DFT results

A 2D sheet of Ge2 S1 Se1 was studied in r2SCAN (remark: doubtful), where its effective mass of electrons equals 0.17 mₑ.
S1 Se2 Te1 Zn4 (No. 38) was studied in LDA, where its effective mass of electrons equals 0.10 mₑ.
Within optB88-vdW, Mo1 S2 Se2 W1 (No. 187) is found to have an effective mass of electrons of 0.65 mₑ.
Within PBEsol, Al1 Ga1 N2 (No. 156) ((0001) in-plane biaxial strain of +1%) is found to have an effective mass of electrons of 0.23 mₑ.